| Formula | Space group | Case | Theory | Remark | Result |
|---|---|---|---|---|---|
| cubic RhAl | No. 221 | vanadium incorporated on the Al sublattice | r2SCAN | not checked against measurements | solution energy of V relative to bulk V and bulk Al 1.68 eV |
| amorphous ternary oxide containing indium and gallium in a mole ratio of 2 to 1 | - | In atom (neighbours O at 2.11, 2.20, 2.38, 2.39, 2.48 and 2.60 Å; H at 1.75 Å; nearest metal In at 3.06 Å; 1.75 Å from the defect) at interstitial H (charge -1; as H on metal; nearest metals In at 1.7 Å, Ga at 2.6 Å, In at 2.8 Å, In at 3.0 Å and In at 3.4 Å) | r2SCAN | not checked against measurements; a learned potential made the glass; usually not the lowest form at this charge; includes a lasting rearrangement of the glass; without the cell's charged background, about 0.2 eV higher per unit of positive charge; with the core hole its sign may differ | initial-state In 1s core-level shift (CLS) from the mean In binding energy in the defect-free film 0.29 eV; In 1s binding energy shift in the initial-state approximation, relative to the same atom without the defect 0.13 eV |